## La2RhPt9 [Cmmm]
DFT-r2SCAN results
imaginary part of the interband dielectric function at 0.5 eV: 84
imaginary part of the interband dielectric function at 0.75 eV: 52
imaginary part of the interband dielectric function at 1 eV: 47
imaginary part of the interband dielectric function at 1.25 eV: 42
imaginary part of the interband dielectric function at 1.5 eV: 32
imaginary part of the interband dielectric function at 2 eV: 25

## Ni1 Pd1 Si2 [Pmc2$_{1}$]
DFT-r2SCAN results
imaginary part of the interband dielectric function at 3 eV: 14
imaginary part of the interband dielectric function at 5 eV: 11

## Mn1 Ni9 Si2 [P4/mmm]
DFT-r2SCAN results
imaginary part of the interband dielectric function at 0.5 eV: 73
imaginary part of the interband dielectric function at 0.75 eV: 69
imaginary part of the interband dielectric function at 1 eV: 52
imaginary part of the interband dielectric function at 1.25 eV: 42
imaginary part of the interband dielectric function at 1.5 eV: 38
imaginary part of the interband dielectric function at 2 eV: 27

## Ba2 P1 Pd6 Sb1 [R$\bar{3}$m]
DFT-r2SCAN results
imaginary part of the interband dielectric function at 0.5 eV: 39
imaginary part of the interband dielectric function at 0.75 eV: 31
imaginary part of the interband dielectric function at 1 eV: 15
imaginary part of the interband dielectric function at 1.25 eV: 13
imaginary part of the interband dielectric function at 1.5 eV: 14
imaginary part of the interband dielectric function at 2 eV: 15

## Pb3SnSe4 [P4/mmm]
r²SCAN+rVV10 results
imaginary part of the interband dielectric function at 3 eV: 36
imaginary part of the interband dielectric function at 5 eV: 4.2

## As1 Rh5 Ti1 [P4/mmm]
DFT-r2SCAN results
imaginary part of the interband dielectric function at 3 eV: 28
imaginary part of the interband dielectric function at 5 eV: 7.6

## As1 Ni1 Sb1 [Pmn2$_{1}$]
DFT-r2SCAN results
imaginary part of the interband dielectric function at 3 eV: 19
imaginary part of the interband dielectric function at 5 eV: 7.8

## Au2 Sb1 Y5 [I4/mcm]
DFT-r2SCAN results
imaginary part of the interband dielectric function at 0.5 eV: 47
imaginary part of the interband dielectric function at 0.75 eV: 43
imaginary part of the interband dielectric function at 1 eV: 36
imaginary part of the interband dielectric function at 1.25 eV: 27
imaginary part of the interband dielectric function at 1.5 eV: 19
imaginary part of the interband dielectric function at 2 eV: 12

## Co1 Ni1 Sc1 Si2 [I$\bar{4}$m2]
DFT-r2SCAN results
imaginary part of the interband dielectric function at 0.5 eV: 39
imaginary part of the interband dielectric function at 0.75 eV: 34
imaginary part of the interband dielectric function at 1 eV: 24
imaginary part of the interband dielectric function at 1.25 eV: 19
imaginary part of the interband dielectric function at 1.5 eV: 19
imaginary part of the interband dielectric function at 2 eV: 11

## Al2 C1 Ru1 Ta3 [Fd$\bar{3}$m]
DFT-r2SCAN results
imaginary part of the interband dielectric function at 3 eV: 14
imaginary part of the interband dielectric function at 5 eV: 8.5

## Mg9In4 [I4/m]
DFT-r2SCAN results
imaginary part of the interband dielectric function at 3 eV: 5.2
imaginary part of the interband dielectric function at 5 eV: 1.0

## NiRhIn2 [P4/mmm]
DFT-r2SCAN results
imaginary part of the interband dielectric function at 0.5 eV: 47
imaginary part of the interband dielectric function at 0.75 eV: 16
imaginary part of the interband dielectric function at 1 eV: 11
imaginary part of the interband dielectric function at 1.25 eV: 10
imaginary part of the interband dielectric function at 1.5 eV: 12
imaginary part of the interband dielectric function at 2 eV: 11

## Cu3 In1 Se4 [I$\bar{4}$2m]
DFT-r2SCAN results
imaginary part of the interband dielectric function at 3 eV: 2.7
imaginary part of the interband dielectric function at 5 eV: 7.0

## Ag2 In2 La3 [C2/m]
DFT-r2SCAN results
imaginary part of the interband dielectric function at 0.5 eV: 65
imaginary part of the interband dielectric function at 0.75 eV: 52
imaginary part of the interband dielectric function at 1 eV: 37
imaginary part of the interband dielectric function at 1.25 eV: 27
imaginary part of the interband dielectric function at 1.5 eV: 23
imaginary part of the interband dielectric function at 2 eV: 14

## Cu1 In4 Sr1 [Cmcm]
DFT-r2SCAN results
imaginary part of the interband dielectric function at 0.5 eV: 112
imaginary part of the interband dielectric function at 0.75 eV: 70
imaginary part of the interband dielectric function at 1 eV: 53
imaginary part of the interband dielectric function at 1.25 eV: 48
imaginary part of the interband dielectric function at 1.5 eV: 41
imaginary part of the interband dielectric function at 2 eV: 21

## Al1 Cu1 [Pnma]
DFT-r2SCAN results
imaginary part of the interband dielectric function at 0.5 eV: 44
imaginary part of the interband dielectric function at 0.75 eV: 29
imaginary part of the interband dielectric function at 1 eV: 29
imaginary part of the interband dielectric function at 1.25 eV: 29
imaginary part of the interband dielectric function at 1.5 eV: 25
imaginary part of the interband dielectric function at 2 eV: 27

## Rh4 Zr3 [R$\bar{3}$]
DFT-r2SCAN results
imaginary part of the interband dielectric function at 0.5 eV: 71
imaginary part of the interband dielectric function at 0.75 eV: 51
imaginary part of the interband dielectric function at 1 eV: 38
imaginary part of the interband dielectric function at 1.25 eV: 33
imaginary part of the interband dielectric function at 1.5 eV: 31
imaginary part of the interband dielectric function at 2 eV: 22

## Br1 I2 Pd1 [Pmmn]
r²SCAN+rVV10 results
imaginary part of the interband dielectric function at 3 eV: 5.6
imaginary part of the interband dielectric function at 5 eV: 1.7

## Co4 Fe3 [R$\bar{3}$m]
DFT-r2SCAN results
imaginary part of the interband dielectric function at 3 eV: 17
imaginary part of the interband dielectric function at 5 eV: 5.5

## Ba2 Bi1 N1 Ni1 [P4/mmm]
r²SCAN+rVV10 results
imaginary part of the interband dielectric function at 3 eV: 10
imaginary part of the interband dielectric function at 5 eV: 5.8

## Au2 Pt1 Sc3 [P4/mmm]
DFT-r2SCAN results
imaginary part of the interband dielectric function at 3 eV: 5.0
imaginary part of the interband dielectric function at 5 eV: 11

## Ir3 Rh3 Ti2 [Pmmm]
DFT-r2SCAN results
imaginary part of the interband dielectric function at 0.5 eV: 43
imaginary part of the interband dielectric function at 0.75 eV: 32
imaginary part of the interband dielectric function at 1 eV: 44
imaginary part of the interband dielectric function at 1.25 eV: 44
imaginary part of the interband dielectric function at 1.5 eV: 28
imaginary part of the interband dielectric function at 2 eV: 43

## Bi1 O6 Pd1 Sr2 [P2$_{1}$/c]
DFT-r2SCAN results
imaginary part of the interband dielectric function at 3 eV: 5.8
imaginary part of the interband dielectric function at 5 eV: 2.2

## Cu1 Se2 Te2 [C2/c]
r²SCAN+rVV10 results
imaginary part of the interband dielectric function at 0.5 eV: 60
imaginary part of the interband dielectric function at 0.75 eV: 25
imaginary part of the interband dielectric function at 1 eV: 17
imaginary part of the interband dielectric function at 1.25 eV: 13
imaginary part of the interband dielectric function at 1.5 eV: 16
imaginary part of the interband dielectric function at 2 eV: 11